Computed values

## the gas-phase reaction Ru(C2H5)Cp(CO)2 + Si(OH)(CH3)(OSiH3)2 → Ru(OSi(CH3)(OSiH3)2)Cp(CO)2 + C2H6, second reactant: a molecular model of a silanol beside a methyl; surface modeled: a low-k organosilicate
PBE0-D3(BJ)//ωB97X-D3(BJ) results
remark: not checked against measurements
298 K reaction enthalpy: -15.9 kJ mol⁻¹

## gas-phase reaction SiH2Br2 + HF → SiHFBr2 + H2
r2SCAN-D4//PBE0-D3(BJ) results
ΔH_298K for the reaction: -132.5 kJ mol⁻¹

## gas-phase reaction Rh(EtCp)(chd) → Rh(EtCp) + chd, chd: 1,3-cyclohexadiene
ωB97M(2)//PBE0-D3(BJ) results
remark: not checked against measurements
ΔH_298K of reaction: 376.8 kJ mol⁻¹

## the gas-phase reaction Cu(hfac)2 → Cu(hfac)(CF3) + CF3C(O)CHCO, hfac: hexafluoroacetylacetonate
r2SCAN+rVV10//PBE0-D3(BJ) results
remark: not checked against measurements
ΔH_298K of reaction: 243.0 kJ mol⁻¹